| Crystal | System | Theory | Remark | Result |
|---|---|---|---|---|
| gaseous Mg(OH)(OiPr)⁺ | doublet, cation of: hydroxo(isopropoxo)magnesium | ωB97X-D3(BJ) | - | zero-point energy 2.942 eV |
| gaseous Ru(allyl)2(CO)⁻ | doublet, anion of: bis(allyl)(carbonyl)ruthenium | ωB97X-D3(BJ) | - | zero-point energy 4.007 eV |
| gaseous MoO2(acac)⁻ | triplet, anion of: (acetylacetonato)dioxomolybdenum | ωB97X-D3(BJ) | a ground state's spin is unsure | zero-point energy 3.190 eV |
| gaseous CF3CF2CH3⁻ | doublet, much stretched, anion of: 1,1,1,2,2-pentafluoropropane | ωB97X-D3(BJ) | the ion is at best metastable | zero-point energy 1.629 eV |
| gaseous TaCl2Br3 | name: tribromodichlorotantalum | ωB97X-D3(BJ) | - | zero-point energy 0.146 eV; lowest harmonic wavenumber 41 cm-1; highest harmonic wavenumber 417 cm-1 |
| gaseous RuBr(CO)3⁺ | singlet, cation of: bromotricarbonylruthenium | ωB97X-D3(BJ) | - | zero-point energy 0.735 eV; lowest harmonic wavenumber 46 cm-1; highest harmonic wavenumber 2297 cm-1 |
| gaseous MnCp | name: (cyclopentadienyl)manganese | ωB97X-D3(BJ) | - | zero-point energy 2.274 eV |
| gaseous nOctSH⁺ | doublet, cation of: 1-octanethiol | ωB97X-D3(BJ) | - | zero-point energy 6.689 eV |